With r2SCAN+rVV10, we obtain for a neutral vacant sulfur site in Zn2TeS (space group I-42d) (sulfur-rich environment) a defect formation energy of 4.0 eV.

Calculations on CaIn2P2 (space group P63/mmc) (start: r²SCAN) with G0W0 from r2SCAN yield a least direct gap by G0W0 from r2SCAN of 1.34 eV and an excess of the least direct gap over the band gap by G0W0 from r2SCAN of 0.08 eV.